Compound  Space group  System  Theory  Remark  Result
Na2CrO4  Cmcm  holes  r2SCAN + SOC  -  Seebeck coefficient (1e+18 cm⁻³ doping, 600 K) 784 μV K⁻¹; Seebeck coefficient (1e+19 cm⁻³ doping, 600 K) 586 μV K⁻¹; Seebeck coefficient (1e+20 cm⁻³ doping, 600 K) 389 μV K⁻¹; Seebeck coefficient (1e+21 cm⁻³ doping, 600 K) 203 μV K⁻¹
ZrBaF6  P2_1/c  electron transport  HSE06 + SOC  The electrons are so heavy that they may hop rather than move in bands, which the calculation assumes  Seebeck coefficient (1e+18 cm⁻³ doping, 600 K) -782 μV K⁻¹; Seebeck coefficient (1e+19 cm⁻³ doping, 600 K) -584 μV K⁻¹; Seebeck coefficient (1e+20 cm⁻³ doping, 600 K) -386 μV K⁻¹; Seebeck coefficient (1e+21 cm⁻³ doping, 600 K) -192 μV K⁻¹
Ca2PN3  Cmce  holes  HSE06 + SOC  -  Seebeck coefficient (1e+18 cm⁻³ doping, 600 K) 655 μV K⁻¹; Seebeck coefficient (1e+19 cm⁻³ doping, 600 K) 457 μV K⁻¹; Seebeck coefficient (1e+20 cm⁻³ doping, 600 K) 260 μV K⁻¹; Seebeck coefficient (1e+21 cm⁻³ doping, 600 K) 87 μV K⁻¹
YKGeS4  P2_1  electron transport  HSE06 + SOC  -  Seebeck coefficient (1e+18 cm⁻³ doping, 600 K) -679 μV K⁻¹; Seebeck coefficient (1e+19 cm⁻³ doping, 600 K) -481 μV K⁻¹; Seebeck coefficient (1e+20 cm⁻³ doping, 600 K) -285 μV K⁻¹; Seebeck coefficient (1e+21 cm⁻³ doping, 600 K) -97 μV K⁻¹
TlTmSe2  R-3m  electrons  HSE06  -  Seebeck coefficient (1e+18 cm⁻³ doping, 600 K) -667 μV K⁻¹; Seebeck coefficient (1e+19 cm⁻³ doping, 600 K) -469 μV K⁻¹; Seebeck coefficient (1e+20 cm⁻³ doping, 600 K) -273 μV K⁻¹; Seebeck coefficient (1e+21 cm⁻³ doping, 600 K) -105 μV K⁻¹
TiP2  Pnma  electrons  r2SCAN + SOC  The undoped crystal's own electrons and holes change the coefficient by 10 μV/K or more up to 10²¹ per cm³ at 300 K, up to 10²¹ at 600 K and up to 10²¹ at 900 K, and the second set's often at heavier doping and lower temperature too. Those values hang on the overlap, and on giving electrons and holes the same relaxation time. r2SCAN can close a real gap. HSE06 gives these bands no gap  Seebeck coefficient (1e+18 cm⁻³ doping, 600 K) -20 μV K⁻¹; Seebeck coefficient (1e+19 cm⁻³ doping, 600 K) -20 μV K⁻¹; Seebeck coefficient (1e+20 cm⁻³ doping, 600 K) -21 μV K⁻¹; Seebeck coefficient (1e+21 cm⁻³ doping, 600 K) -34 μV K⁻¹
SnAg2TeSe2  Cmc2_1  electron transport  HSE06 + SOC  -  Seebeck coefficient (1e+18 cm⁻³ doping, 600 K) -285 μV K⁻¹; Seebeck coefficient (1e+19 cm⁻³ doping, 600 K) -122 μV K⁻¹; Seebeck coefficient (1e+20 cm⁻³ doping, 600 K) -47 μV K⁻¹
Sc2TiO5  Cmcm  electrons  r2SCAN + SOC  -  Seebeck coefficient (1e+18 cm⁻³ doping, 600 K) -824 μV K⁻¹; Seebeck coefficient (1e+19 cm⁻³ doping, 600 K) -626 μV K⁻¹; Seebeck coefficient (1e+20 cm⁻³ doping, 600 K) -427 μV K⁻¹; Seebeck coefficient (1e+21 cm⁻³ doping, 600 K) -230 μV K⁻¹
SnZnAsP  R3m  electron transport  r2SCAN + SOC  The undoped crystal's own electrons and holes change the coefficient by 10 μV/K or more up to 10¹⁸ per cm³ at 600 K and up to 10¹⁹ at 900 K, and the second set's often at heavier doping and lower temperature too. Those values hang on the gap, and on giving electrons and holes the same relaxation time. r2SCAN usually makes a gap too narrow. HSE06 gives these bands a gap of 0.57 eV  Seebeck coefficient (1e+18 cm⁻³ doping, 600 K) -215 μV K⁻¹; Seebeck coefficient (1e+19 cm⁻³ doping, 600 K) -222 μV K⁻¹; Seebeck coefficient (1e+20 cm⁻³ doping, 600 K) -141 μV K⁻¹
Li3PrBi2  P-3m1  holes  HSE06  -  Seebeck coefficient (1e+18 cm⁻³ doping, 600 K) -4 μV K⁻¹; Seebeck coefficient (1e+19 cm⁻³ doping, 600 K) 17 μV K⁻¹; Seebeck coefficient (1e+20 cm⁻³ doping, 600 K) 84 μV K⁻¹
Cu2GeSe3  Cc  electron transport  HSE06 + SOC  -  Seebeck coefficient (1e+18 cm⁻³ doping, 600 K) -278 μV K⁻¹; Seebeck coefficient (1e+19 cm⁻³ doping, 600 K) -146 μV K⁻¹; Seebeck coefficient (1e+20 cm⁻³ doping, 600 K) -116 μV K⁻¹
Ag6Te2Se  C2/m  electron transport  HSE06 + SOC  -  Seebeck coefficient (1e+18 cm⁻³ doping, 600 K) -83 μV K⁻¹; Seebeck coefficient (1e+19 cm⁻³ doping, 600 K) -115 μV K⁻¹; Seebeck coefficient (1e+20 cm⁻³ doping, 600 K) -48 μV K⁻¹
AgGeBO4  I-4  electron transport  HSE06 + SOC  -  Seebeck coefficient (1e+18 cm⁻³ doping, 600 K) -471 μV K⁻¹; Seebeck coefficient (1e+19 cm⁻³ doping, 600 K) -276 μV K⁻¹; Seebeck coefficient (1e+20 cm⁻³ doping, 600 K) -108 μV K⁻¹
AgLaSeS  R-3m  free holes  HSE06 + SOC  -  Seebeck coefficient (1e+18 cm⁻³ doping, 600 K) 730 μV K⁻¹; Seebeck coefficient (1e+19 cm⁻³ doping, 600 K) 532 μV K⁻¹; Seebeck coefficient (1e+20 cm⁻³ doping, 600 K) 334 μV K⁻¹; Seebeck coefficient (1e+21 cm⁻³ doping, 600 K) 147 μV K⁻¹
C26H32N4O8Zn  P-1  electron transport  HSE06 + SOC  -  Seebeck coefficient (1e+18 cm⁻³ doping, 600 K) -732 μV K⁻¹; Seebeck coefficient (1e+19 cm⁻³ doping, 600 K) -534 μV K⁻¹; Seebeck coefficient (1e+20 cm⁻³ doping, 600 K) -335 μV K⁻¹; Seebeck coefficient (1e+21 cm⁻³ doping, 600 K) -132 μV K⁻¹
Tl2CO3  C2/m  electron transport  r2SCAN + SOC  -  Seebeck coefficient (1e+18 cm⁻³ doping, 600 K) -598 μV K⁻¹; Seebeck coefficient (1e+19 cm⁻³ doping, 600 K) -401 μV K⁻¹; Seebeck coefficient (1e+20 cm⁻³ doping, 600 K) -214 μV K⁻¹; Seebeck coefficient (1e+21 cm⁻³ doping, 600 K) -89 μV K⁻¹
monetite (CaHPO4)  P1  free holes  r2SCAN + SOC  The holes are so heavy that they may hop rather than move in bands, which the calculation assumes  Seebeck coefficient (1e+18 cm⁻³ doping, 600 K) 785 μV K⁻¹; Seebeck coefficient (1e+19 cm⁻³ doping, 600 K) 587 μV K⁻¹; Seebeck coefficient (1e+20 cm⁻³ doping, 600 K) 388 μV K⁻¹; Seebeck coefficient (1e+21 cm⁻³ doping, 600 K) 186 μV K⁻¹
LiNb3O8  Cmcm  holes  HSE06 + SOC  The holes are so heavy that they may hop rather than move in bands, which the calculation assumes  Seebeck coefficient (1e+18 cm⁻³ doping, 600 K) 789 μV K⁻¹; Seebeck coefficient (1e+19 cm⁻³ doping, 600 K) 591 μV K⁻¹; Seebeck coefficient (1e+20 cm⁻³ doping, 600 K) 392 μV K⁻¹; Seebeck coefficient (1e+21 cm⁻³ doping, 600 K) 193 μV K⁻¹
AlGaZnTe2Se2  P1  free holes  HSE06 + SOC  -  Seebeck coefficient (1e+18 cm⁻³ doping, 600 K) 565 μV K⁻¹; Seebeck coefficient (1e+19 cm⁻³ doping, 600 K) 370 μV K⁻¹; Seebeck coefficient (1e+20 cm⁻³ doping, 600 K) 194 μV K⁻¹; Seebeck coefficient (1e+21 cm⁻³ doping, 600 K) 91 μV K⁻¹
fergusonite YNbO4  C2/c  holes  HSE06 + SOC  -  Seebeck coefficient (1e+18 cm⁻³ doping, 600 K) 731 μV K⁻¹; Seebeck coefficient (1e+19 cm⁻³ doping, 600 K) 533 μV K⁻¹; Seebeck coefficient (1e+20 cm⁻³ doping, 600 K) 338 μV K⁻¹; Seebeck coefficient (1e+21 cm⁻³ doping, 600 K) 168 μV K⁻¹
CdAlAsSe  R3m  electrons  r2SCAN + SOC  -  Seebeck coefficient (1e+18 cm⁻³ doping, 600 K) -318 μV K⁻¹; Seebeck coefficient (1e+19 cm⁻³ doping, 600 K) -142 μV K⁻¹; Seebeck coefficient (1e+20 cm⁻³ doping, 600 K) -46 μV K⁻¹
LaPO4  P6222  electrons  r2SCAN + SOC  The electrons are so heavy that they may hop rather than move in bands, which the calculation assumes  Seebeck coefficient (1e+18 cm⁻³ doping, 600 K) -922 μV K⁻¹; Seebeck coefficient (1e+19 cm⁻³ doping, 600 K) -724 μV K⁻¹; Seebeck coefficient (1e+20 cm⁻³ doping, 600 K) -525 μV K⁻¹; Seebeck coefficient (1e+21 cm⁻³ doping, 600 K) -327 μV K⁻¹
Au3Y3Sb4  I-43d  electron transport  HSE06 + SOC  -  Seebeck coefficient (1e+18 cm⁻³ doping, 600 K) -535 μV K⁻¹; Seebeck coefficient (1e+19 cm⁻³ doping, 600 K) -342 μV K⁻¹; Seebeck coefficient (1e+20 cm⁻³ doping, 600 K) -181 μV K⁻¹; Seebeck coefficient (1e+21 cm⁻³ doping, 600 K) -57 μV K⁻¹
Al2CaSr5O8F2  Fmm2  electron transport  r2SCAN + SOC  -  Seebeck coefficient (1e+18 cm⁻³ doping, 600 K) -476 μV K⁻¹; Seebeck coefficient (1e+19 cm⁻³ doping, 600 K) -282 μV K⁻¹; Seebeck coefficient (1e+20 cm⁻³ doping, 600 K) -118 μV K⁻¹; Seebeck coefficient (1e+21 cm⁻³ doping, 600 K) -73 μV K⁻¹
GaAgP2S6  C2  free holes  HSE06 + SOC  -  Seebeck coefficient (1e+18 cm⁻³ doping, 600 K) 688 μV K⁻¹; Seebeck coefficient (1e+19 cm⁻³ doping, 600 K) 490 μV K⁻¹; Seebeck coefficient (1e+20 cm⁻³ doping, 600 K) 297 μV K⁻¹; Seebeck coefficient (1e+21 cm⁻³ doping, 600 K) 126 μV K⁻¹
Sb2O6S  P2_12_12  free holes  HSE06 + SOC  -  Seebeck coefficient (1e+18 cm⁻³ doping, 600 K) 761 μV K⁻¹; Seebeck coefficient (1e+19 cm⁻³ doping, 600 K) 562 μV K⁻¹; Seebeck coefficient (1e+20 cm⁻³ doping, 600 K) 364 μV K⁻¹; Seebeck coefficient (1e+21 cm⁻³ doping, 600 K) 165 μV K⁻¹
ZnMoN2  P63mc  electrons  HSE06 + SOC  -  Seebeck coefficient (1e+18 cm⁻³ doping, 600 K) -536 μV K⁻¹; Seebeck coefficient (1e+19 cm⁻³ doping, 600 K) -435 μV K⁻¹; Seebeck coefficient (1e+20 cm⁻³ doping, 600 K) -245 μV K⁻¹; Seebeck coefficient (1e+21 cm⁻³ doping, 600 K) -94 μV K⁻¹
YLaO2Te  I4mm  free holes  HSE06 + SOC  -  Seebeck coefficient (1e+18 cm⁻³ doping, 600 K) 722 μV K⁻¹; Seebeck coefficient (1e+19 cm⁻³ doping, 600 K) 524 μV K⁻¹; Seebeck coefficient (1e+20 cm⁻³ doping, 600 K) 326 μV K⁻¹; Seebeck coefficient (1e+21 cm⁻³ doping, 600 K) 137 μV K⁻¹
ZnLaSbO  P4/nmm  free holes  r2SCAN + SOC  The undoped crystal's own electrons and holes change the coefficient by 10 μV/K or more up to 10¹⁹ per cm³ at 300 K, up to 10²⁰ at 600 K and up to 10²⁰ at 900 K, and the second set's often at heavier doping and lower temperature too. Those values, of which some even have their sign reversed, hang on the gap, and on giving electrons and holes the same relaxation time. r2SCAN can close a real gap. HSE06 gives these bands a gap of 0.36 eV  Seebeck coefficient (1e+18 cm⁻³ doping, 600 K) -43 μV K⁻¹; Seebeck coefficient (1e+19 cm⁻³ doping, 600 K) -1 μV K⁻¹; Seebeck coefficient (1e+20 cm⁻³ doping, 600 K) 148 μV K⁻¹; Seebeck coefficient (1e+21 cm⁻³ doping, 600 K) 70 μV K⁻¹
half-Heusler BiRhTi  -  free holes  r2SCAN + SOC  The undoped crystal's own electrons and holes change the coefficient by 10 μV/K or more up to 10¹⁹ per cm³ at 900 K, and the second set's often at heavier doping and lower temperature too. Those values hang on the gap, and on giving electrons and holes the same relaxation time  Seebeck coefficient (1e+18 cm⁻³ doping, 600 K) 680 μV K⁻¹; Seebeck coefficient (1e+19 cm⁻³ doping, 600 K) 491 μV K⁻¹; Seebeck coefficient (1e+20 cm⁻³ doping, 600 K) 298 μV K⁻¹; Seebeck coefficient (1e+21 cm⁻³ doping, 600 K) 137 μV K⁻¹
HfAuGa  P-6m2  holes  r2SCAN + SOC  The undoped crystal's own electrons and holes change the coefficient by 10 μV/K or more up to 10²¹ per cm³ at 300 K, up to 10²¹ at 600 K and up to 10²¹ at 900 K, and the second set's often at heavier doping and lower temperature too. Those values, of which some even have their sign reversed, hang on the overlap, and on giving electrons and holes the same relaxation time. HSE06 gives these bands no gap  Seebeck coefficient (1e+18 cm⁻³ doping, 600 K) -17 μV K⁻¹; Seebeck coefficient (1e+19 cm⁻³ doping, 600 K) -17 μV K⁻¹; Seebeck coefficient (1e+20 cm⁻³ doping, 600 K) -17 μV K⁻¹; Seebeck coefficient (1e+21 cm⁻³ doping, 600 K) 0 μV K⁻¹
CuSrAs  P6_3/mmc  free holes  HSE06 + SOC  -  Seebeck coefficient (1e+18 cm⁻³ doping, 600 K) 365 μV K⁻¹; Seebeck coefficient (1e+19 cm⁻³ doping, 600 K) 252 μV K⁻¹; Seebeck coefficient (1e+20 cm⁻³ doping, 600 K) 116 μV K⁻¹